Simulation summary

ωB97M(2)//PBE0-D3(BJ) gives the gas-phase reaction GaH2Et → GaH3 + C2H4 (remark: not checked against measurements) an enthalpy of reaction at 298 K of 113.0 kJ mol⁻¹.